Computed values

Q: What does PBE0-D4//rev-vdW-DF2 give for bulk crystalline aluminum acetylacetonate [Al(acac)3] (molecular crystal, space group P21/c, 4 formula units per primitive cell) (remark: the same calculation in rev-vdW-DF2 missed its lab check on differences between like compounds; melting and decomposition are ignored; this method overstates metal-organics' vapor pressures, on average over tenfold; a very soft mode may overstate the entropy and pressure)?
A: The log10 of the vapor pressure in Pa at 25 °C is -0.9, the log10 of the vapor pressure in Pa at 75 °C is 2.1, the log10 of the vapor pressure in Pa at 125 °C is 4.4, the log10 of the vapor pressure in Pa at 175 °C is 6.1 and the temperature at which the vapour pressure of the solid reaches 1 Torr is 348 K.

Q: What does r²SCAN-D4//rev-vdW-DF2 give for solid Co(C6H10)(C5H5) (C6H10 has SMILES C=C(C)C(=C)C) (molecular crystal, space group P21/c, 4 formula units per primitive cell) (remark: the same calculation in rev-vdW-DF2 missed its lab check on differences between like compounds; melting and decomposition are ignored; this method overstates metal-organics' vapor pressures, on average over tenfold; a very soft mode may overstate the entropy and pressure)?
A: The log10 of the vapor pressure in Pa at 0 °C is 1.2, the log10 of the vapor pressure in Pa at 25 °C is 2.4, the log10 of the vapor pressure in Pa at 50 °C is 3.4, the log10 of the vapor pressure in Pa at 100 °C is 5.0 and the temperature at which the vapour pressure of the solid reaches 1 Torr is 293 K.

Task: estimate the PBE0-D4//rev-vdW-DF2 result for solid C4H9F3Ge (SMILES [CH3][Ge]([CH3])([CH3])[C](F)(F)F) (molecular crystal, space group P21/m, 2 formula units per primitive cell, hypothetical packing copied from the Si analogue) (remark: the same calculation in rev-vdW-DF2 missed its lab check on differences between like compounds; melting and decomposition are ignored).
Answer: log10 of the vapor pressure in Pa at -100 °C 0.3, log10 of the vapor pressure in Pa at -50 °C 3.4, log10 of the vapor pressure in Pa at 0 °C 5.3, log10 of the vapor pressure in Pa at 25 °C 6.1 and temperature at which the vapour pressure of the solid reaches 1 Torr 199 K

Task: estimate the PBE0-D4//rev-vdW-DF2 result for solid Hf(C5H4Me)2Cl2 (molecular crystal, space group Pnma, 4 formula units per primitive cell) (remark: the same calculation in rev-vdW-DF2 missed its lab check on differences between like compounds; melting and decomposition are ignored; this method overstates metal-organics' vapor pressures, on average over tenfold).
Answer: log10 of the vapor pressure in Pa at 25 °C -1.1, log10 of the vapor pressure in Pa at 100 °C 2.4, log10 of the vapor pressure in Pa at 150 °C 4.0, log10 of the vapor pressure in Pa at 200 °C 5.3 and temperature at which the vapour pressure of the solid reaches 1 Torr 367 K

Q: What does r²SCAN-D4//rev-vdW-DF2 give for Hf(BH<sub>4</sub>)<sub>4</sub>(s) (molecular crystal, space group P-43m, 1 formula unit per primitive cell, hypothetical packing copied from the Zr analogue) (remark: the same calculation in rev-vdW-DF2 missed its lab check on differences between like compounds; melting and decomposition are ignored; the crystal has an imaginary mode)?
A: The log10 of the vapor pressure in Pa at -25 °C is 4.4, the log10 of the vapor pressure in Pa at 25 °C is 5.9, the log10 of the vapor pressure in Pa at 75 °C is 6.9 and the temperature at which the vapour pressure of the solid reaches 1 Torr is 198 K.

Q: What does r²SCAN-D4//rev-vdW-DF2 give for solid Sn(StBu)4 (molecular crystal, space group P-421c, 2 formula units per primitive cell) (remark: the same calculation in rev-vdW-DF2 missed its lab check on differences between like compounds; melting and decomposition are ignored; this method overstates metal-organics' vapor pressures, on average over tenfold)?
A: The log10 of the vapor pressure in Pa at 25 °C is -2.5, the log10 of the vapor pressure in Pa at 150 °C is 3.4, the log10 of the vapor pressure in Pa at 200 °C is 4.8, the log10 of the vapor pressure in Pa at 250 °C is 6.0 and the temperature at which the vapour pressure of the solid reaches 1 Torr is 389 K.

Task: estimate the PBE0-D4//rev-vdW-DF2 result for solid In(C5H10NOS)3 (C5H10NOS has SMILES CCN(CC)C(=O)[S-]) (molecular crystal, space group P-1, 2 formula units per primitive cell) (remark: the same calculation in rev-vdW-DF2 missed its lab check on differences between like compounds; melting and decomposition are ignored; this method overstates metal-organics' vapor pressures, on average over tenfold; a very soft mode may overstate the entropy and pressure).
Answer: log10 of the vapor pressure in Pa at 25 °C -7.3, log10 of the vapor pressure in Pa at 175 °C 2.3, log10 of the vapor pressure in Pa at 225 °C 4.2, log10 of the vapor pressure in Pa at 275 °C 5.7 and temperature at which the vapour pressure of the solid reaches 1 Torr 444 K

Q: What does rev-vdW-DF2 give for Mo<sub>2</sub>(O<sub>2</sub>CCF<sub>3</sub>)<sub>4</sub>(s) (molecular crystal, space group P-1, 1 formula unit per primitive cell) (remark: this method missed its lab check on differences between like compounds; melting and decomposition are ignored; this method overstates metal-organics' vapor pressures, on average over tenfold; a very soft mode may overstate the entropy and pressure; this functional's sublimation energies depend on the pseudopotentials)?
A: The log10 of the vapor pressure in Pa at 25 °C is -1.6, the log10 of the vapor pressure in Pa at 50 °C is 0.0, the log10 of the vapor pressure in Pa at 100 °C is 2.6, the log10 of the vapor pressure in Pa at 150 °C is 4.5 and the temperature at which the vapour pressure of the solid reaches 1 Torr is 363 K.

Task: estimate the r²SCAN+rVV10//rev-vdW-DF2 result for solid AlCl3 (layered structure, space group C2/m, 2 formula units per primitive cell) (remark: the same calculation in rev-vdW-DF2 missed its lab check on differences between like compounds; melting and decomposition are ignored).
Answer: log10 of the vapor pressure in Pa at 25 °C -4.4, log10 of the vapor pressure in Pa at 100 °C 0.1, log10 of the vapor pressure in Pa at 150 °C 2.3, log10 of the vapor pressure in Pa at 200 °C 3.9 and temperature at which the vapour pressure of the solid reaches 1 Torr 419 K

Q: What does r²SCAN-D4//rev-vdW-DF2 give for solid W(C4H6F3O)4O (C4H6F3O has SMILES CC(C)([O-])C(F)(F)F) (molecular crystal, space group C2/c, 2 formula units per primitive cell) (remark: the same calculation in rev-vdW-DF2 missed its lab check on differences between like compounds; melting and decomposition are ignored; this method overstates metal-organics' vapor pressures, on average over tenfold; a very soft mode may overstate the entropy and pressure)?
A: The log10 of the vapor pressure in Pa at 25 °C is -2.1, the log10 of the vapor pressure in Pa at 100 °C is 1.8, the log10 of the vapor pressure in Pa at 150 °C is 3.6, the log10 of the vapor pressure in Pa at 200 °C is 5.0 and the temperature at which the vapour pressure of the solid reaches 1 Torr is 381 K.

Task: estimate the rev-vdW-DF2 result for solid Ga2(NHtBu)2Cl4 (molecular crystal, space group P21/c, 2 formula units per primitive cell) (remark: this method missed its lab check on differences between like compounds; melting and decomposition are ignored; this method overstates metal-organics' vapor pressures, on average over tenfold; a very soft mode may overstate the entropy and pressure; this functional's sublimation energies depend on the pseudopotentials).
Answer: log10 of the vapor pressure in Pa at 25 °C -4.0, log10 of the vapor pressure in Pa at 100 °C 0.2, log10 of the vapor pressure in Pa at 150 °C 2.1, log10 of the vapor pressure in Pa at 200 °C 3.7 and temperature at which the vapour pressure of the solid reaches 1 Torr 423 K

Q: What does PBE0-D4//rev-vdW-DF2 give for HfCl<sub>4</sub>(s) (chain structure, space group P2/c, 2 formula units per primitive cell) (remark: the same calculation in rev-vdW-DF2 missed its lab check on differences between like compounds; melting and decomposition are ignored)?
A: The log10 of the vapor pressure in Pa at 25 °C is -0.3, the log10 of the vapor pressure in Pa at 75 °C is 1.9, the log10 of the vapor pressure in Pa at 125 °C is 3.5, the log10 of the vapor pressure in Pa at 175 °C is 4.7 and the temperature at which the vapour pressure of the solid reaches 1 Torr is 356 K.

Q: What does r²SCAN+rVV10//rev-vdW-DF2 give for Re(CO)<sub>5</sub>Br(s) (molecular crystal, space group Pnma, 4 formula units per primitive cell) (remark: the same calculation in rev-vdW-DF2 missed its lab check on differences between like compounds; melting and decomposition are ignored)?
A: The log10 of the vapor pressure in Pa at 0 °C is -2.6, the log10 of the vapor pressure in Pa at 25 °C is -1.0, the log10 of the vapor pressure in Pa at 50 °C is 0.3, the log10 of the vapor pressure in Pa at 100 °C is 2.3 and the temperature at which the vapour pressure of the solid reaches 1 Torr is 367 K.

Task: estimate the PBE0-D4//rev-vdW-DF2 result for solid Mo(C5H4tBu)2Br2 (molecular crystal, space group P21212, 2 formula units per primitive cell) (remark: the same calculation in rev-vdW-DF2 missed its lab check on differences between like compounds; melting and decomposition are ignored; this method overstates metal-organics' vapor pressures, on average over tenfold).
Answer: log10 of the vapor pressure in Pa at 25 °C -7.3, log10 of the vapor pressure in Pa at 225 °C 2.2, log10 of the vapor pressure in Pa at 275 °C 3.5, log10 of the vapor pressure in Pa at 325 °C 4.5 and temperature at which the vapour pressure of the solid reaches 1 Torr 495 K

Q: What does PBE0-D4//rev-vdW-DF2 give for solid Ni(C12H28NP2STe)2 (C12H28NP2STe has SMILES CC(C)P(=S)(N=P([Te-])(C(C)C)C(C)C)C(C)C) (molecular crystal, space group P-1, 1 formula unit per primitive cell) (remark: the same calculation in rev-vdW-DF2 missed its lab check on differences between like compounds; melting and decomposition are ignored; this method overstates metal-organics' vapor pressures, on average over tenfold)?
A: The log10 of the vapor pressure in Pa at 25 °C is -13.4, the log10 of the vapor pressure in Pa at 300 °C is 3.1, the log10 of the vapor pressure in Pa at 350 °C is 4.5, the log10 of the vapor pressure in Pa at 400 °C is 5.7 and the temperature at which the vapour pressure of the solid reaches 1 Torr is 543 K.

Task: estimate the r²SCAN-D4//rev-vdW-DF2 result for Ti(C<sub>5</sub>H<sub>5</sub>)Cl<sub>3</sub>(s) (molecular crystal, space group P21/m, 2 formula units per primitive cell) (remark: the same calculation in rev-vdW-DF2 missed its lab check on differences between like compounds; melting and decomposition are ignored; this method overstates metal-organics' vapor pressures, on average over tenfold; a very soft mode may overstate the entropy and pressure).
Answer: log10 of the vapor pressure in Pa at 25 °C 1.4, log10 of the vapor pressure in Pa at 50 °C 2.4, log10 of the vapor pressure in Pa at 100 °C 4.0, log10 of the vapor pressure in Pa at 150 °C 5.1 and temperature at which the vapour pressure of the solid reaches 1 Torr 315 K

Q: What does PBE0-D4//rev-vdW-DF2 give for solid C8H12O8Si (SMILES CC(=O)O[Si](OC(C)=O)(OC(C)=O)OC(C)=O) (molecular crystal, space group P-421c, 2 formula units per primitive cell) (remark: the same calculation in rev-vdW-DF2 missed its lab check on differences between like compounds; melting and decomposition are ignored)?
A: The log10 of the vapor pressure in Pa at 25 °C is -1.5, the log10 of the vapor pressure in Pa at 75 °C is 1.4, the log10 of the vapor pressure in Pa at 125 °C is 3.5, the log10 of the vapor pressure in Pa at 175 °C is 5.2 and the temperature at which the vapour pressure of the solid reaches 1 Torr is 364 K.

Q: What does PBE0-D4//rev-vdW-DF2 give for Be(BH<sub>4</sub>)<sub>2</sub>(s) (chain structure, space group I41cd, 8 formula units per primitive cell) (remark: the same calculation in rev-vdW-DF2 missed its lab check on differences between like compounds; melting and decomposition are ignored)?
A: The log10 of the vapor pressure in Pa at -25 °C is -0.8, the log10 of the vapor pressure in Pa at 25 °C is 1.9, the log10 of the vapor pressure in Pa at 75 °C is 3.8 and the temperature at which the vapour pressure of the solid reaches 1 Torr is 303 K.

Q: What does rev-vdW-DF2 give for solid In(Me)3 (molecular crystal, space group P42/n, 8 formula units per primitive cell) (remark: this method missed its lab check on differences between like compounds; melting and decomposition are ignored; this method overstates metal-organics' vapor pressures, on average over tenfold; the crystal has an imaginary mode; a very soft mode may overstate the entropy and pressure; this functional's sublimation energies depend on the pseudopotentials)?
A: The log10 of the vapor pressure in Pa at -75 °C is -1.7, the log10 of the vapor pressure in Pa at -25 °C is 1.6, the log10 of the vapor pressure in Pa at 25 °C is 3.8 and the temperature at which the vapour pressure of the solid reaches 1 Torr is 258 K.

Task: estimate the rev-vdW-DF2 result for solid Zn(C11H22N2OPS)2 (C11H22N2OPS has SMILES CC(C)P([S-])(=NC(=O)N1CCCC1)C(C)C) (molecular crystal, space group P-1, 2 formula units per primitive cell) (remark: this method missed its lab check on differences between like compounds; melting and decomposition are ignored; this method overstates metal-organics' vapor pressures, on average over tenfold; a very soft mode may overstate the entropy and pressure; this functional's sublimation energies depend on the pseudopotentials).
Answer: log10 of the vapor pressure in Pa at 25 °C -13.3, log10 of the vapor pressure in Pa at 200 °C -0.3, log10 of the vapor pressure in Pa at 250 °C 1.8, log10 of the vapor pressure in Pa at 300 °C 3.5 and temperature at which the vapour pressure of the solid reaches 1 Torr 533 K

Task: estimate the PBE0-D4//rev-vdW-DF2 result for Ta<sub>4</sub>F<sub>20</sub>(s) (molecular crystal, space group C2/m, 1 formula unit per primitive cell) (remark: the same calculation in rev-vdW-DF2 missed its lab check on differences between like compounds; melting and decomposition are ignored; a very soft mode may overstate the entropy and pressure).
Answer: log10 of the vapor pressure in Pa at 0 °C 3.1, log10 of the vapor pressure in Pa at 25 °C 4.6, log10 of the vapor pressure in Pa at 50 °C 5.8, log10 of the vapor pressure in Pa at 100 °C 7.8 and temperature at which the vapour pressure of the solid reaches 1 Torr 259 K

Task: estimate the rev-vdW-DF2 result for solid Al2(C5H12N2)(Me)4 (molecular crystal, space group P2/c, 2 formula units per primitive cell) (remark: this method missed its lab check on differences between like compounds; melting and decomposition are ignored; this method overstates metal-organics' vapor pressures, on average over tenfold; this functional's sublimation energies depend on the pseudopotentials).
Answer: log10 of the vapor pressure in Pa at 25 °C -1.9, log10 of the vapor pressure in Pa at 50 °C -0.5, log10 of the vapor pressure in Pa at 100 °C 1.7, log10 of the vapor pressure in Pa at 150 °C 3.4 and temperature at which the vapour pressure of the solid reaches 1 Torr 383 K

Q: What does r²SCAN-D4//rev-vdW-DF2 give for solid Cu(C7H10F6NO)2 (C7H10F6NO has SMILES CNC(C)CC([O-])(C(F)(F)F)C(F)(F)F) (molecular crystal, space group P2/c, 2 formula units per primitive cell) (remark: the same calculation in rev-vdW-DF2 missed its lab check on differences between like compounds; melting and decomposition are ignored; this method overstates metal-organics' vapor pressures, on average over tenfold)?
A: The log10 of the vapor pressure in Pa at 25 °C is -2.7, the log10 of the vapor pressure in Pa at 100 °C is 1.1, the log10 of the vapor pressure in Pa at 150 °C is 2.9, the log10 of the vapor pressure in Pa at 200 °C is 4.3 and the temperature at which the vapour pressure of the solid reaches 1 Torr is 400 K.

Task: estimate the r²SCAN+rVV10//rev-vdW-DF2 result for solid Al2(C2H6NO)2(Et)4 (C2H6NO has SMILES NCC[O-]) (molecular crystal, space group P21/c, 2 formula units per primitive cell) (remark: the same calculation in rev-vdW-DF2 missed its lab check on differences between like compounds; melting and decomposition are ignored).
Answer: log10 of the vapor pressure in Pa at 25 °C -9.0, log10 of the vapor pressure in Pa at 150 °C -0.9, log10 of the vapor pressure in Pa at 200 °C 1.2, log10 of the vapor pressure in Pa at 250 °C 2.8 and temperature at which the vapour pressure of the solid reaches 1 Torr 501 K